Relaxed structures from a DFT study of perovskite BaZrO3 with 2 Gd for Ba and 1 Ba vacancy in 8 formula units; lowest arrangement found, stress-free

They can include metastable forms, forms that only their symmetry keeps from distorting, and reference structures, such as a clean host or a free molecule. Many lattices were held, and may come from another functional. Learned potentials proposed many of the starting structures, and made any amorphous part.

A crystal, started in the perovskite structure (Ba5Gd2Zr8O24), loosely relaxed in PBEsol with the lattice free:
{"group": "Pmm2", "cell": {"a": 8.236, "b": 8.269, "c": 8.196}, "sites": [["Ba", "1a", 0, 0, 0.5121], ["Ba", "1b", 0, 0.5, 0.0027], ["Ba", "1b", 0, 0.5, 0.5067], ["Ba", "1c", 0.5, 0, 0.9909], ["Ba", "1d", 0.5, 0.5, 0.5102], ["Gd", "1a", 0, 0, 0.0538], ["Gd", "1d", 0.5, 0.5, 0.9919], ["O", "2e", 0.2061, 0, 0.2614], ["O", "2e", 0.2622, 0, 0.7284], ["O", "2f", 0.2621, 0.5, 0.8014], ["O", "2f", 0.2801, 0.5, 0.1931], ["O", "2g", 0, 0.2583, 0.7261], ["O", "2g", 0, 0.2774, 0.2642], ["O", "2h", 0.5, 0.2488, 0.1981], ["O", "2h", 0.5, 0.2759, 0.8126], ["O", "4i", 0.2001, 0.2014, 0.001], ["O", "4i", 0.2625, 0.285, 0.4997], ["Zr", "4i", 0.2503, 0.245, 0.7549], ["Zr", "4i", 0.2534, 0.2498, 0.2512]]}

A crystal, started in the perovskite structure (Ba5Gd2Zr8O24), loosely relaxed in PBEsol with the lattice free:
{"group": "Pm", "cell": {"a": 8.241, "b": 8.204, "c": 8.268, "beta": 90.28}, "sites": [["Ba", "1a", 0.0001, 0, 0.9899], ["Ba", "1a", 0.5025, 0, 0.5089], ["Ba", "1b", 0.4968, 0.5, 0.0059], ["Ba", "1b", 0.4973, 0.5, 0.4979], ["Ba", "1b", 0.9965, 0.5, 0.5049], ["Gd", "1a", 0.0417, 0, 0.5145], ["Gd", "1b", 0.9666, 0.5, 0.0419], ["O", "1a", 0.1895, 0, 0.2467], ["O", "1a", 0.266, 0, 0.7565], ["O", "1a", 0.7358, 0, 0.7294], ["O", "1a", 0.8138, 0, 0.305], ["O", "1b", 0.2342, 0.5, 0.7111], ["O", "1b", 0.2763, 0.5, 0.2719], ["O", "1b", 0.7359, 0.5, 0.2187], ["O", "1b", 0.8139, 0.5, 0.7923], ["O", "2c", 0.0024, 0.2005, 0.7105], ["O", "2c", 0.2043, 0.2943, 0.9957], ["O", "2c", 0.243, 0.2122, 0.4952], ["O", "2c", 0.4992, 0.2314, 0.2442], ["O", "2c", 0.5025, 0.2817, 0.7524], ["O", "2c", 0.7387, 0.2837, 0.5018], ["O", "2c", 0.789, 0.2488, 0.0031], ["O", "2c", 0.9981, 0.3017, 0.2519], ["Zr", "2c", 0.248, 0.2482, 0.2445], ["Zr", "2c", 0.2518, 0.2515, 0.7552], ["Zr", "2c", 0.7495, 0.2423, 0.2551], ["Zr", "2c", 0.7534, 0.248, 0.7543]]}

A crystal, started in the perovskite structure (Ba5Gd2Zr8O24), loosely relaxed in PBEsol with the lattice free:
{"group": "Pmm2", "cell": {"a": 8.201, "b": 8.22, "c": 8.273}, "sites": [["Ba", "1a", 0, 0, 0], ["Ba", "1a", 0, 0, 0.4886], ["Ba", "1b", 0, 0.5, 0.4934], ["Ba", "1d", 0.5, 0.5, 0.0099], ["Ba", "1d", 0.5, 0.5, 0.5169], ["Gd", "1b", 0, 0.5, 0.9459], ["Gd", "1c", 0.5, 0, 0.0337], ["O", "2e", 0.2557, 0, 0.201], ["O", "2e", 0.2936, 0, 0.8247], ["O", "2f", 0.2014, 0.5, 0.7402], ["O", "2f", 0.2854, 0.5, 0.276], ["O", "2g", 0, 0.2067, 0.7378], ["O", "2g", 0, 0.2479, 0.2709], ["O", "2h", 0.5, 0.2267, 0.1839], ["O", "2h", 0.5, 0.289, 0.7741], ["O", "4i", 0.2025, 0.2984, 0.0009], ["O", "4i", 0.2576, 0.2388, 0.5022], ["Zr", "4i", 0.2514, 0.251, 0.249], ["Zr", "4i", 0.2536, 0.2418, 0.7523]]}

A crystal, started in the perovskite structure (Ba5Gd2Zr8O24), loosely relaxed in PBEsol with the lattice free:
{"group": "Pmm2", "cell": {"a": 8.207, "b": 8.303, "c": 8.193}, "sites": [["Ba", "1a", 0, 0, 0.9977], ["Ba", "1c", 0.5, 0, 0.0069], ["Ba", "1c", 0.5, 0, 0.4967], ["Ba", "1d", 0.5, 0.5, 0.0084], ["Ba", "1d", 0.5, 0.5, 0.5129], ["Gd", "1b", 0, 0.5, 0.0282], ["Gd", "1b", 0, 0.5, 0.5692], ["O", "2e", 0.232, 0, 0.7338], ["O", "2e", 0.2586, 0, 0.2652], ["O", "2f", 0.2244, 0.5, 0.198], ["O", "2f", 0.2745, 0.5, 0.7669], ["O", "2g", 0, 0.2578, 0.1863], ["O", "2g", 0, 0.314, 0.79], ["O", "2h", 0.5, 0.2343, 0.7134], ["O", "2h", 0.5, 0.2668, 0.2775], ["O", "4i", 0.2041, 0.3063, 0.4993], ["O", "4i", 0.2752, 0.2315, 0.9979], ["Zr", "4i", 0.2411, 0.2512, 0.2571], ["Zr", "4i", 0.2484, 0.2484, 0.752]]}

A crystal, started in the perovskite structure (Ba5Gd2Zr8O24), loosely relaxed in PBEsol with the lattice free:
{"group": "P4mm", "cell": {"a": 8.222, "c": 8.306}, "sites": [["Ba", "1a", 0, 0, 0.9944], ["Ba", "2c", 0, 0.5, 0.0048], ["Ba", "2c", 0, 0.5, 0.5025], ["Gd", "1a", 0, 0, 0.415], ["Gd", "1b", 0.5, 0.5, 0.905], ["O", "4d", 0.202, 0.202, 0.5013], ["O", "4d", 0.2927, 0.2927, 0.0029], ["O", "4e", 0, 0.2334, 0.2299], ["O", "4e", 0, 0.2591, 0.7909], ["O", "4f", 0.223, 0.5, 0.2837], ["O", "4f", 0.2584, 0.5, 0.7391], ["Zr", "4d", 0.2464, 0.2464, 0.7397], ["Zr", "4d", 0.259, 0.259, 0.2467]]}

A crystal, started in the perovskite structure (Ba5Gd2Zr8O24), relaxed in PBEsol with the lattice free:
{"group": "Pmm2", "cell": {"a": 8.233, "b": 8.261, "c": 8.23}, "sites": [["Ba", "1a", 0, 0, 0.4909], ["Ba", "1a", 0, 0, 0.978], ["Ba", "1c", 0.5, 0, 0.4745], ["Ba", "1d", 0.5, 0.5, 0.0043], ["Ba", "1d", 0.5, 0.5, 0.491], ["Gd", "1b", 0, 0.5, 0.4605], ["Gd", "1b", 0, 0.5, 0.9138], ["O", "2e", 0.2209, 0, 0.2269], ["O", "2e", 0.2609, 0, 0.7641], ["O", "2f", 0.1884, 0.5, 0.7002], ["O", "2f", 0.2414, 0.5, 0.2952], ["O", "2g", 0, 0.2315, 0.7403], ["O", "2g", 0, 0.2738, 0.2976], ["O", "2h", 0.5, 0.2599, 0.2341], ["O", "2h", 0.5, 0.2991, 0.7588], ["O", "4i", 0.2076, 0.3063, 0.9939], ["O", "4i", 0.2694, 0.2263, 0.4955], ["Zr", "4i", 0.2471, 0.2515, 0.2374], ["Zr", "4i", 0.2546, 0.2464, 0.7406]]}

A crystal, started in the perovskite structure (Ba5Gd2Zr8O24), relaxed in r2SCAN+rVV10 with the lattice free:
{"group": "Pmm2", "cell": {"a": 8.261, "b": 8.291, "c": 8.249}, "sites": [["Ba", "1a", 0, 0, 0.4914], ["Ba", "1a", 0, 0, 0.9799], ["Ba", "1c", 0.5, 0, 0.4776], ["Ba", "1d", 0.5, 0.5, 0.0041], ["Ba", "1d", 0.5, 0.5, 0.4916], ["Gd", "1b", 0, 0.5, 0.4607], ["Gd", "1b", 0, 0.5, 0.917], ["O", "2e", 0.222, 0, 0.2272], ["O", "2e", 0.2616, 0, 0.7631], ["O", "2f", 0.1898, 0.5, 0.7024], ["O", "2f", 0.2417, 0.5, 0.293], ["O", "2g", 0, 0.2316, 0.7384], ["O", "2g", 0, 0.2743, 0.2953], ["O", "2h", 0.5, 0.2592, 0.2334], ["O", "2h", 0.5, 0.2968, 0.7581], ["O", "4i", 0.2071, 0.3051, 0.9939], ["O", "4i", 0.2683, 0.2279, 0.4954], ["Zr", "4i", 0.2476, 0.2512, 0.2377], ["Zr", "4i", 0.2543, 0.2463, 0.741]]}

A crystal, started in the perovskite structure (Ba5Gd2Zr8O24), relaxed in LDA with the lattice free:
{"group": "Pmm2", "cell": {"a": 8.172, "b": 8.198, "c": 8.166}, "sites": [["Ba", "1a", 0, 0, 0.4913], ["Ba", "1a", 0, 0, 0.9775], ["Ba", "1c", 0.5, 0, 0.474], ["Ba", "1d", 0.5, 0.5, 0.0059], ["Ba", "1d", 0.5, 0.5, 0.4909], ["Gd", "1b", 0, 0.5, 0.4622], ["Gd", "1b", 0, 0.5, 0.914], ["O", "2e", 0.2192, 0, 0.2268], ["O", "2e", 0.2606, 0, 0.7638], ["O", "2f", 0.1877, 0.5, 0.6985], ["O", "2f", 0.2418, 0.5, 0.2955], ["O", "2g", 0, 0.232, 0.7403], ["O", "2g", 0, 0.2741, 0.2988], ["O", "2h", 0.5, 0.2594, 0.2346], ["O", "2h", 0.5, 0.3012, 0.7592], ["O", "4i", 0.2072, 0.3076, 0.9934], ["O", "4i", 0.2697, 0.2261, 0.4951], ["Zr", "4i", 0.2468, 0.2515, 0.2373], ["Zr", "4i", 0.2548, 0.247, 0.7407]]}
